First-principles data

reaction MoI4(gas) + 2 SiH4(gas) ⟶ MoSi2(solid) + 4 H2(gas) + 2 I2(gas); ωB97M-V with measured sublimation enthalpies and rev-vdW-DF2's formation energy of the solid (remark: this method missed its lab check); heat of reaction at 298 K (ΔH): -1.70 eV
ligand-exchange pathway from Sn(C2H5)2(CH3)2 + Zn(C2H5)2 to Sn(C2H5)3(CH3) + Zn(C2H5)(CH3) in the gas phase; ωB97X-D3(BJ); reacting Sn-C bond length in reactant 1: 2.14 Å; Mayer bond index for the Sn-C bond that reacts in the first reactant: 1.04; Hirshfeld charge of Sn in the first reactant: 0.50 e; bond distance d(Zn–C) (reactant 2, reacting bond): 1.96 Å; Mayer bond order of the reacting Zn-C bond in the second reactant: 0.97; Hirshfeld charge of the zinc atom in the second reactant: 0.48 e
elemental silicon, arsenic–arsenic defect pair (As_Si–As_Si), total spin moment of 0 μB in the +2 charge state and 1 μB in the +1 charge state; r2SCAN + one-dimensional multiphonon theory with HSE06 coupling (remark: the pair isn't bound at some charges; from an extrapolated curve; other routes probably dominate; such values missed their lab check badly, and real capture can be far faster); direct multiphonon-emission cross section for valence-band hole capture at 300 K, q = +1: 1.4e-22 cm²
Ge(111) with a single hydrogen atom chemisorbed on each first-layer germanium atom, etch step (*Ge)3Ge(OH) + H2O(g) + NH3(g) → (*Ge)2Ge(OH)2 + *GeH + NH3(g) (H2O breaking the Ge-Ge back bond, with NH3 as the proton's relay), 1.25 nm² surface cell; RPBE//r2SCAN+rVV10 (remark: not checked against measurements); ΔE_ads of the co-adsorbed reactant pair (negative if favorable): -0.35 eV; relative energy of the separated products (separated reactants = 0): 1.25 eV; energy of the separated products relative to the separated reactants for the best site found: 1.17 eV; ΔE (separated reactants → adsorbed products): 1.27 eV; desorption energy of the gas-phase product: -0.02 eV